Simulation summary

* Ta2BSb [P6_3/mmc]: r²SCAN ρ × λ (worst axis) 31.1 ×10⁻¹⁶ Ω m²